First-principles data

Q: What does RPBE give for Si substituting for Al at the Σ5 (210)[001] symmetric tilt grain boundary in L12 Al3Sc (0.89 solute atoms per nm²) (remark: not checked against measurements)?
A: The ΔE$_{seg}$, most stable site, referenced to the like site in bulk Al$_3$Sc (negative for binding) is -0.47 eV.